First-principles data

Formula & Space group & Case & Theory & Remark & Result & measured \\
\hline
a-GaZnO (Ga:Zn = 5:1) & - & Ga atom (bonded to 5 O; 3.28 Å from the defect) at an O vacancy (charge 0; the missing O was bonded to 2 Ga and 2 Zn; nearest metals Zn at 1.6 Å, Ga at 1.6 Å, Zn at 2.2 Å, Ga at 2.3 Å and Ga at 3.2 Å) & r2SCAN meta-GGA & not checked against measurements; a learned potential made the glass; with the core hole its sign may differ & Ga 1s binding energy shift in the initial-state approximation, relative to the Ga mean in the pristine film 0.08 eV; initial-state gallium 1s core-electron binding energy minus that of the same atom without the defect -0.02 eV & - \\
Ru & P63/mmc & (20-21) surface, unreconstructed, terrace ending in a close pair of planes, vicinal to (10-11), lowest-energy edge termination in PBEsol, whose least coordinated atom is Ru with 8 neighbours & r²SCAN+rVV10 on rescaled PBEsol geometries & not checked against measurements & electron work function 4.94 eV & Ru (hcp, P63/mmc): work function = 4.71 eV (298 K) \\
Al/Co-terminated CoAl(110) with one outermost Al atom replaced by Ni & - & - & rev-vdW-DF2 & - & height of the nickel atom over the uppermost atoms of the pristine surface -0.16 Å; displacement Δr of Ni from its nominal lattice site 0.16 Å; nearest-neighbor Ni–Co distance 2.43 Å; nearest-neighbor Ni–Al distance 2.75 Å; Ni Bader charge -0.24 e; maximum displacement of the host atoms 0.09 Å & - \\
single interstitial Rh atom in a-Ru₇₀Ta₃₀ & - & relaxation started from the biggest holes in the network, averaged over sites & r2SCAN meta-GGA & a learned potential made the glass & net Bader charge on Rh at the saddle point of the lowest-barrier jump -0.73 e; atomic volume of Rh from Bader analysis, saddle point of the easiest hop 16.4 Å3; local moment on the Rh atom at the top of the lowest migration barrier 0.0 μB; nearest-neighbor distance of Rh at the saddle point of the lowest-barrier hop 2.44 Å & - \\
Mo substituting for Cu in amorphous Cu₅₀Ta₅₀ & - & site-averaged & RPBE on r²SCAN geometries & not checked against measurements; a learned potential made the glass; some hops differ from the host atom's; only 2 sites gave a value; sites were chosen for an easy hop of the host's atom & binding energy to a neighboring Cu vacancy (positive = attractive) 0.34 eV & - \\
bare Ir(111) & - & C atom (bonded to 2 H, C and S) of intact adsorbed BuSH, coverage 0.98 per nm² & r²SCAN ΔSCF on r²SCAN+rVV10 geometries & its lab check passed, but had no case like this & C 1s BE (vs. EF, one-point calibration to experiment) 284.81 eV & - \\
gas-phase dissociative ionization e⁻ + SeCl(OiPr) → SeCl + OiPr⁺ (rearranged) + 2 e⁻ & - & - & ωB97M-V//ωB97X-D3(BJ) & not checked against measurements & thermodynamic threshold energy at 0 K 7.92 eV & - \\
(CH₃)₃CN adlayer on the Si-terminated TaSi₂ (10-12) facet & - & simulation cell of 2.04 nm² in the surface plane & r²SCAN+rVV10//rev-vdW-DF2 & not checked against measurements; lies above a mixture of thinner and denser layers in rev-vdW-DF2 & ΔEf per adsorbate at θ = 3.4 nm⁻² (ref. CH₄(g), NH₃(g), H₂(g)) 2.35 eV & - \\
bare monoclinic ZrO₂(-111) substrate & - & ordered monolayer of the phosphonic acid C11H25O3P (R-PO(OH)2 → RPO3H* + H*, R = undecyl, H* on a surface anion), Γ = 4.51 molecules nm⁻², 2/cell & BEEF-vdW on rev-vdW-DF2 geometries & not checked against measurements; a proton has passed between the heads, so the equation gives their average form & average reaction energy per adsorbate (uncoated surface and gas as reference, negative = favourable) -2.43 eV & - \\
a-Zn₂SiO₄ & - & reaction Zn-O + H2O → Zn-OH + H-O of one molecule with one Zn-O bond, single 1.93 Å bond chosen for low ETS, 4 O around the attacked Zn, 1 Si and 2 Zn around the leaving O, whose other bonds make 107° and 117° with this one & PBE0-D3(BJ) on r²SCAN+rVV10 geometries & the same calculation in r2SCAN+rVV10 missed its lab check on reaction energies; a learned potential made the glass; other bonds change too; the search is unsure in glasses with a metal; the attacked bond doesn't fully break & reaction energy relative to the gas-phase molecule and the pristine glass (negative = exothermic) -0.95 eV & - \\
intermediate of the gas-phase ligand exchange Cu(Me-amd) + Al(CH3)3 → Cu(CH3) + Al(Me-amd)(CH3)2 & - & singlet, with both the old and the new bonds; Me-amd: N,N'-dimethylacetamidinate & ωB97X-D3(BJ) & - & Al–N distance (bond formed in the reaction) 1.96 Å; Al-N Mayer bond order (bond formed by the reaction) 0.63 & - \\
ScAl₇N₈ & Cm & cobalt on the aluminum site, ordered compound, not a random alloy, Wyckoff site 2a, 4 × N at d_avg = 1.91 Å & DD-RSH-CAM & less sure for a partly filled d or f shell; this method missed its lab check & (+/0) charge transition level above the VBM 0.83 eV; (+/0) charge transition level below the CBM 5.18 eV; (0/-) charge transition level above the VBM 2.39 eV; (0/-) charge transition level below the CBM 3.63 eV & - \\
unsupported (110) nanosheet of 10 cation layers taken from cubic rock-salt AlN (Fm-3m) & - & bare surfaces & one-shot HSE06 on r²SCAN+rVV10 orbitals and geometries & this method missed its lab check; the k-mesh can miss a band edge & average bulk-referenced IP of the two surfaces 6.06 eV & - \\
wurtzite ZnO with Li on 25% of the cation sites and In on 25% of the cation sites & - & stress-free, one quasi-random Zn24Li12In12O48 cell, single domain & HSE06 hybrid DFT & the same calculation in r2SCAN+rVV10 missed its lab check & piezoelectric modulus d33 34.4 pm/V; piezoelectric modulus d31 -13.2 pm/V; piezoelectric modulus d15 -13.4 pm/V; substrate-clamped piezoelectric response d33,f along c 17.07 pm/V & - \\
BN & F-43m & interstitial phosphorus, charge state +3 & r2SCAN meta-GGA & - & radial distance R of the 3 nearest N atoms from P 1.68 Å; P–N bond-stretching stiffness for each of the 3 N atoms closest to P 19.1 eV/Å²; 4th shortest P–N interatomic distance 1.79 Å; spring constant along the line from phosphorus to the 4th closest nitrogen atom 5.5 eV/Å²; d(P–B) to the closest B atom 1.91 Å; radial force constant of the shortest P–B pair 11.5 eV/Å² & - \\
a-GaZnO (Ga:Zn = 1:2) & - & H atom (neighbours Zn at 1.66 Å (which has 3 O), Zn at 1.70 Å (3 O); nearest O at 2.62 and 2.67 Å) at an O vacancy holding one H (charge 0; as H on metal; the missing O was bonded to 4 Zn; nearest metals Zn at 1.7 Å, Zn at 2.0 Å, Zn at 2.3 Å, Zn at 2.7 Å and Zn at 3.2 Å) & HSE06 on r²SCAN geometries & a learned potential made the glass; it may ionize in a larger cell; this form is never the stable one in HSE06 & s-projected atomic spin population (PAW sphere) 0.001 electrons & - \\
the gas-phase dissociation CoO2⁻ → CoO⁻ + O & - & - & ωB97M-V//ωB97X-D3(BJ) & not checked against measurements; a ground state's spin is unsure & D(0 K) 5.00 eV & - \\
Al(CH₃)₂Cl_ad → Al(CH₃)₂_ad + Cl_ad on Al-terminated γ-TiAl (110) & - & - & optB88-vdW//rev-vdW-DF2 & the same calculation in rev-vdW-DF2 missed its lab check; the top lies below the separated reactants or products & forward barrier Ea,fwd, referenced to the adsorbed reactant 0.21 eV; transition-state energy relative to the gas-phase reactant -1.08 eV & - \\
threefold-coordinated Si atom (O_3≡Si•) near the interface of SiO₂ on Si(001) (model 4) & - & 3.8 Å into the amorphous SiO2 from interface 1, total charge 0, reaction: Si• + H2 → Si-H + H & LC-ωPBE & one path at one site in one model; the same calculation in HSE06 missed its lab check & relative energy of the initial state (zero: separated neutral dangling bond and H₂ gas molecule) 0.20 eV; apparent reaction barrier measured from the isolated neutral dangling bond and gaseous H₂ 0.63 eV; EFS relative to neutral DB + H₂(g) 0.37 eV; reaction energy ΔEr with non-interacting reactants and non-interacting products 0.23 eV & - \\
HfZrO₄ & P-1 & interstitial sodium, chemically ordered alloy & DD-RSH-CAM & a lower state may be missing; the carriers may be the host's own; a further charge may be stable; this method missed its lab check & highest thermodynamically stable charge state 1 e; minimum stable charge state 0.00 e & - \\
surface of dried amorphous SiO₂, with exposed Si atoms under strain and 1.4 free OH per square nanometre & - & O atom (in C5H7O2; bonded to C, and to Si of the surface; O-C 1.30 Å, O-surface Si 1.74 Å) of reacted acetylacetone (enol) (split into C5H7O2 (on Si) and H (on O)), areal coverage of 0.69 per square nanometer & HSE06 ΔSCF on r²SCAN+rVV10 geometries & not checked against measurements; one small patch, and a learned potential made the glass; the surface is metastable, as it has a lower form; other products may be lower & O 1s core-level shift vs. C-bonded O in gaseous Hacac 1.97 eV & - \\
gas-phase abstraction reaction of IrH(CO)₄ with CH₃ to give Ir(CO)₄ and CH₄ & - & - & r²SCAN-D4//ωB97X-D3(BJ) & the same calculation in ωB97M-V missed its lab check on transition metals' reaction enthalpies; strong spin-orbit coupling is left out & enthalpy of reaction at 298 K -126.9 kJ mol⁻¹ & - \\
hydroxylated α-Al₂O₃(0001) slab carrying 15.3 bridging OH groups per square nanometer of surface & - & Zr atom (bonded to 4 N, and to O of the surface) of intact adsorbed Zr(NMe2)4, areal coverage of 0.73 per square nanometer & HSE06 ΔSCF on r²SCAN+rVV10 geometries & not checked against measurements; less sure for a transition metal in a compound & core-level Zr 3d5/2 binding-energy shift (relative to Zr bonded to 4 N in gaseous Zr(NMe2)4) -0.40 eV & - \\
amorphous SrTiO3 & - & reaction Ti-O + H2O → Ti-OH + H-O of one molecule with one Ti-O bond, at one 1.96 Å bond picked for a low product, with the attacked Ti bonded to 5 O, and the leaving O to 2 Ti and 1 Sr at angles of 103° and 121° to the bond, at the transition state & r²SCAN+rVV10 & a learned potential made the glass; other bonds change too; the attacked bond doesn't fully break & Bader charge on the attacked Ti atom 2.19 e; leaving O Bader charge -1.32 e; atoms-in-molecules (AIM) net charge of the molecule's oxygen -1.35 e; net atomic charge of the transferred H from Bader analysis 0.62 e & - \\
clean GaAs(001)-β2(2×4) & - & reaction GaCl3(g) → GaCl2* + Cl* (dissociative adsorption) at the two atoms of one dimer (bare As and bare As), the dimer is a top one, 2.55 nm² cell & RPBE//r²SCAN+rVV10 & r2SCAN+rVV10 missed its lab check on barriers & barrier height referenced to the adsorbed state 2.04 eV; relative energy of the transition state (zero = separated reactants) 1.36 eV; reverse barrier 1.12 eV & - \\
SiHN(C(CH₃)(NCH₃))(CH₃) adsorbed on a silicon-terminated CoSi₂(111) slab & - & - & rev-vdW-DF2 & - & total net Bader charge summed over the adsorbate atoms -0.09 e; adsorption-induced work function shift Δφ for a surface area of 1.12 nm² per adsorbate -1.61 eV; highest unscaled harmonic adsorbate frequency ω_max 3063 1/cm & - \\
InGaZnO4 & P2/m & N on O's site next to N on O's site, Ga and Zn ordered in rows, charge -1, C1 symmetry, local vibrational mode: the highest of 2 & RPBE at r²SCAN's lattice & its lab check passed, but had no case like this & harmonic wavenumber 725 1/cm & - \\
Tc + In system (two neutral atoms in free space) & - & different orbitals for different spins, lowest state found & scalar-relativistic r²SCAN & - & ⟨S**2⟩ at r = 1.4 Å 0.00; ⟨S**2⟩ at r = 1.5 Å 2.03; ⟨S**2⟩ at r = 1.6 Å 2.03; ⟨S**2⟩ at r = 1.8 Å 6.10; ⟨S**2⟩ at r = 2 Å 6.14; ⟨S**2⟩ at r = 2.2 Å 6.23 & - \\
diamond cubic Si & Fd-3m & arsenic–zinc complex (As_Si–Zn_Si), charge 0, spin 1/2, about Cs symmetry, nucleus: As with 3 Si at 2.39 Å and 1 Zn at 2.45 Å, part of the defect, 3.93 Å from the atom with the most spin & HSE06 hybrid DFT & the isotropic part lacks core polarization; in a test radical the isotropic part was over 25% off the all-electron value & ⁷⁵As isotropic hyperfine coupling constant a_iso -21.8 MHz; ⁷⁵As anisotropic hyperfine constant b (A∥ = a + 2b) 2.10 MHz & - \\
electron-induced dipolar dissociation of gaseous MgCl(NCO) into Cl⁻ and Mg(NCO)⁺ & - & - & r²SCAN-D4//ωB97X-D3(BJ) & not checked against measurements & thermodynamic threshold energy at 0 K 8.96 eV & - \\
bare Mo(110) & - & MoO2Cl2 adsorbed on a full inhibitor layer of pyrrole (bound by pyrrole → C4H4N* + ½ H2; 4.6 per nm²), 1.54 nm² cell & rev-vdW-DF2//r²SCAN+rVV10 & not checked against measurements; the adsorbed precursor is ionized, so this holds only at about one per cell & adsorption energy of the intact molecule, negative when bound -0.69 eV & - \\
gas-phase reaction TeH(vinyl) → TeH2 + C2H2 & - & - & transition-state theory on ωB97M-V//PBE0-D3(BJ) & not checked against measurements; spin-contaminated & log10[k∞(200 °C)/s⁻¹] -12.8; log10[k∞(300 °C)/s⁻¹] -8.0; log10[k∞(400 °C)/s⁻¹] -4.6 & - \\